SrAg3Co4O12 (Im-3) by r2SCAN+U → states at the Fermi level per eV per atom of its element (Ag 4d) 0.044, states at the Fermi level per eV per atom of its element (Sr 4d) 0.006, states at the Fermi level per eV per atom of its element (Co 3d) 0.18, states at the Fermi level per eV per atom of its element (O 2p) 0.12
La3RhPt2Sn3 (P-62m, hexagonal) by HSE06 → calculated band gap 0.0 eV
Cs4CaF5 (I4/m, tetragonal) by r2SCAN → formation energy -3.0 eV/atom
gamma-Cu9In4 by r2SCAN → elastic constant (C11) 193 GPa, elastic constant (C12) 85.2 GPa, elastic constant (C44) 55.0 GPa
ScPt2Si2 (C2/m) by r2SCAN → resistivity times mean free path along worst axis 20.9 ×10⁻¹⁶ Ω m²
Li2PaTaO6 (P21/c, monoclinic) by r2SCAN → electrons per atom (filled shells, Pa 6d) 1.6, band centre from the valence band top (filled shells, Pa 6d) -3.07 eV, electrons per atom (filled shells, Pa 5f) 1.5, band centre from the valence band top (filled shells, Pa 5f) -1.67 eV, electrons per atom (filled shells, Ta 5d) 2.3, band centre from the valence band top (filled shells, Ta 5d) -3.44 eV
SrCuCr2O8 (P-1, triclinic) by r2SCAN+U → mean Bader charge (Sr) 1.71 e, mean Bader charge (Cu) 1.36 e, mean Bader charge (Cr) 2.17 e, mean Bader charge (O) -0.93 e
TaIrZn2 (Pmmn) by r2SCAN → mean interband ε2 from 800 to 2500 nm 22
C12H22N4 (P-1, triclinic) by r2SCAN+rVV10 → energy above hull 122 meV/atom, cohesive energy 4.41 eV/atom, density 1.29 g/cm³
C13H15FN2O3 (P-1, triclinic) by r2SCAN+rVV10 → electron mass (at 4° from [01−1]) 12 m_e, electron mass (at 24° from b) 48 m_e
Y5SbSe5 (C2/m) by r2SCAN+rVV10 → wavelength (dip in reflectance) 730 nm, reflectance (dip in reflectance) 6 %
Sr6YRh(BO3)6 (R-3, rhombohedral) by r2SCAN → bulk over shear modulus 1.91, longitudinal sound speed 5.89 km/s, transverse sound speed 3.27 km/s, mean sound speed 3.64 km/s, Debye temperature 470 K, minimum lattice thermal conductivity 1.3 W/(m K)
AgTaO2F2 (P21/m, monoclinic) by r2SCAN+SOC → valence spin splitting 0.00 meV, valence spin splitting coefficient α 0.00 eV Å, conduction spin splitting 0.00 meV, conduction spin splitting coefficient α 0.00 eV Å
NiC2O4 (P21/c) by r2SCAN+U → electron mass (at 12° from c) 2.0 m_e, electron mass (along b) 3.2 m_e, electron mass (at 12° from the normal to the bc plane) 7.7 m_e
Na2Ni(AsO4)(CO3) (P21/m, monoclinic) by HSE06 → sizes of the largest moments within atomic spheres (Ni) 1.14 μB, sizes of the largest moments within atomic spheres (O) 0.12 μB
ZrPt4Zn3 (Pmma, orthorhombic) by r2SCAN → states at the Fermi level per eV per atom of its element (Zr 4d) 0.46, states at the Fermi level per eV per atom of its element (Pt 5d) 0.13, states at the Fermi level per eV per atom of its element (Zn 3d) 0.006
CsPbCl5 (Immm) by r2SCAN+rVV10 shifted to the HSE06 gap → refractive index at long wavelengths 1.92, electronic permittivity 3.69, refractive index at 589 nm 2.07, birefringence at long wavelengths 0.076, birefringence at 589 nm 0.055, onset of direct absorption at 1 per μm 2.51 eV
CuAu6Sb (P4/mmm, tetragonal) by r2SCAN → resistivity times mean free path along worst axis 12.8 ×10⁻¹⁶ Ω m²
Zr3Mn2 (C2/c) by r2SCAN → net magnetic moment 0.9 μB/atom
NbPt4 (Imma, orthorhombic) by r2SCAN → interband ε2 (0.5 eV) 61, interband ε2 (0.75 eV) 62, interband ε2 (1 eV) 45, interband ε2 (1.25 eV) 37, interband ε2 (1.5 eV) 38, interband ε2 (2 eV) 40
LaRh2Zn4 (P42/mnm) by r2SCAN → electrons per atom (filled shells, La 5d) 2.4, band centre from the Fermi level (filled shells, La 5d) -2.82 eV, electrons per atom (filled shells, La 4f) 0.2, band centre from the Fermi level (filled shells, La 4f) -1.76 eV, electrons per atom (filled shells, Rh 4d) 8.7, band centre from the Fermi level (filled shells, Rh 4d) -2.23 eV
V2Ni8Ge (C2/m, monoclinic) by r2SCAN → net magnetic moment 0.0 μB/atom
Ca3Co2Si4O14 (Cm, monoclinic) by r2SCAN+U → electron density of states mass 19 m_e, effective density of conduction states at 300 K 2.1e+21 per cm³, distance to the next conduction band of its spin 0.66 eV, hole mass 5.5 m_e, hole density of states mass 7.1 m_e, effective density of valence states at 300 K 4.8e+20 per cm³
La3OsCl3 (P21/m, monoclinic) by r2SCAN+rVV10 → mean Bader charge (La) 1.50 e, mean Bader charge (Os) -2.09 e, mean Bader charge (Cl) -0.81 e